Computed values

Compound; Space group; Method; E_f [eV/atom]
CsCuZrS3; Cmcm; vdW-DF2; -1.41